First-principles data

crystal	symmetry	system	functional	remark	result
Σ65 (740)[001] symmetric tilt grain boundary in fcc Cu	-	-	PBEsol + Landauer transport	the same calculation in r2SCAN missed its lab check	area-specific resistance 0.132 fΩ m²; ⟨R⟩, average electron reflection probability 13.3 %; area-normalized Landauer conductance 1.008 ×10¹⁵ S/m²
an isolated pair of neutral He and Ge atoms	-	lowest electronic state found, relative to the separate atoms	scalar-relativistic PBE0	not checked against measurements	pair interaction energy at an interatomic distance of 0.07 Å 7812.1 eV; pair interaction energy at an interatomic distance of 0.1 Å 4582.5 eV; pair interaction energy at an interatomic distance of 0.125 Å 3201.2 eV; pair interaction energy at an interatomic distance of 0.15 Å 2336.0 eV; pair interaction energy at an interatomic distance of 0.2 Å 1340.0 eV; pair interaction energy at an interatomic distance of 0.25 Å 823.9 eV
monoclinic ZrO2, space group P21/c, with C substituted on 6.25% of the cation sublattice	-	stress-free, one quasi-random Zr30C2O64 cell	HSE06 on r²SCAN+rVV10 geometries	not checked against measurements	calculated electronic band gap (counting any defect levels) 5.4 eV
dissociation of adsorbed MoN(PF3)2 into adsorbed Mo(PF3)2 and N on Mo/N-terminated β-Mo2N(001)	-	-	rev-vdW-DF2	this method puts whole depositions too far uphill	ΔE of reaction with adsorbates at infinite separation -0.39 eV
decomposition Ti(C2H5)F3* → Ti(C2H4)F3* + H* over Al-terminated γ-TiAl(110)	-	-	harmonic transition-state theory on optB88-vdW//rev-vdW-DF2	the same calculation in rev-vdW-DF2 missed its lab check on barriers; the barrier may be too low, as DFT didn't follow the whole path	log10 k_fwd (s⁻¹) at 200 °C 6.4; log10 k_fwd (s⁻¹) at 300 °C 7.6; log10 k_fwd (s⁻¹) at 400 °C 8.4; 300 °C reverse rate constant per site at unit coverages, log10(k/s⁻¹) 8.4
amorphous In-Ga oxide (In:Ga = 1:1)	-	In atom (neighbours O at 2.04, 2.07 and 2.20 Å; nearest metal Ga at 3.03 Å; 1.58 Å from the defect) with the most spin in its sphere at an O vacancy holding one H (charge 0; as H on metal; the missing O was bonded to 1 In and 2 Ga; nearest metals In at 1.6 Å, Ga at 2.0 Å, Ga at 2.7 Å, Ga at 3.5 Å and In at 3.7 Å)	HSE06 on r²SCAN geometries	a learned potential made the glass; this form is never the stable one in HSE06	integrated s spin density within the atom's PAW sphere 0.179 electrons; p-orbital spin population in the atom's PAW sphere 0.113 electrons; d-projected spin population within the atomic PAW sphere -0.001 electrons
C	Fd-3m	Hf on C's site, net spin 1 μB at charge +1 and 0 μB at charge 0	HISS	such values missed their lab check	Eem for electron capture at q = +1 (vertical, if radiative) 4.93 eV; vertical defect-to-conduction-band transition energy, initial charge 0 5.58 eV; classical (Franck-Condon) emission energy for radiative hole capture at charge 0 0.44 eV; optical ionization energy (vertical) for hole detrapping from charge +1 1.09 eV
freestanding (001)-oriented HfO2 thin film 5 cation layers thick, cut from the ferroelectric orthorhombic Pca2_1 phase	-	polar axis c, bare, faces named by its polarization as cut	one-shot HSE06 on r²SCAN+rVV10 orbitals and geometries	not checked against measurements	parent bulk phase energy with the monoclinic (P21/c) bulk set to zero 71.9 meV per cation